Simulation summary

the intermediate in the aqueous cleavage of the Ta-O bond of TaO(OH)2-OTaO(OH)2 (a cluster model of Ta2O5) by F⁻, 1 further explicit water, etchant at 1 mol/L, a path on which the metal first binds the new group; at this point: with the bond whole and a new group other than water on the metal; ωB97M-V/SMD//B3LYP-D4; Wiberg bond order between the central Ta and the leaving O 0.82; IAO partial charge of the central Ta 1.98 e; q_IAO(leaving O) -0.85 e; Ta–F Wiberg index for the newly created bond 0.59